We ran PBEsol on Al$_{10}$TaW in P312 and found that its elastic constant C33 is 267.4 GPa, its elastic constant C44 is 99.78 GPa, its Poisson's ratio (Hill average) is 0.200, its longitudinal speed of sound in a polycrystal is 6.648 km/s, its transverse speed of sound in a polycrystal is 4.072 km/s and its elastic Debye temperature is 536.4 K.
We ran LDA+U on Ga$_2$CrO$_4$ in P$\bar{3}$m1 and found that its density of states within about 0.2 eV of the Fermi level is 0.319 states/eV per atom, its spin polarisation near the Fermi level is 74.46 % and its largest spin moment on one atom is 3.391 μB.
When ZrSiP2 in Pm is calculated with BEEF-vdW, the volume is 17.0 Å³/atom.
When AlZnScO$_4$ in R3m is calculated with PBE0, the theoretical band gap is 5.79 eV.
We ran rVV10 on AlGa$_2$Te$_3$ in C2/m (uniaxial [010] strain of +1.2%) and found that its theoretical smallest direct gap is 0.883 eV.
We ran PBEsol on stannite HgCu$_2$GeS$_4$ (applied [001]–[110] shear of +2.25%) and found that its lowest optical phonon at the zone centre (negative if imaginary) is 44.53 cm⁻¹.
We ran MACE-MPA-0 (machine-learned potential) on Ga$_2$Ag$_2$CaSr in P$\bar{3}$m1 (remark: without LO-TO splitting) and found that its highest zone-center phonon is 166 cm-1.
We ran PET-OMat-S (machine-learned potential) on AlCu$_2$LaMg in I$\bar{4}$m2 and found that its bulk modulus is 67 GPa.
We ran SevenNet-l3i5 (machine-learned potential) on Zn$_2$CdMgS$_4$ in R3m (uniaxial [11$\bar{2}$0] strain of -1.2%) and found that its volume is 22.3 Å³/atom.
We ran vdW-DF3-opt1 on LaGaAl in P-6m2 and found that its formation energy is -0.61 eV/atom.
When In5P2As3 in Cm (at 6 GPa) is calculated with HSE06 (remark: without LO-TO splitting), the highest zone-center phonon is 358 cm-1.
We ran OFR2 on RuBaAs in P4/nmm (ε$_{biax}$ = -1% in the (001) plane) and found that its density of states within about 0.2 eV of the Fermi level is 0.688 states/eV per atom, its energy relative to the unstrained cell is 2.212 meV/atom and its mean in-plane stress, positive in tension is -1.171 GPa.